First-principles data

Within r²SCAN+rVV10, the reaction Ru(C5H5)* + H2 → RuH(C5H5)* + H* (with that H on an atom that held the fragment) on methylated amorphous SiO2 (a model of SiOCH), with 2.8 Si-CH3 and 1.4 OH per nm², carrying the product of O-H* + RuCp2 → O-Ru(C5H5)* + CpH (1.45 nm² cell) (remark: one patch of a glass that a learned potential made; the slab may have a lower form) is found to have a d_TS(H–O) of the bond formed in the reaction of 1.18 Å, a d_TS(Ru–H) of the bond formed in the reaction of 1.76 Å, a transition-state distance of the cleaved H-H bond of 1.12 Å and a lower bound on the imaginary frequency of the transition state of 970 cm^-1.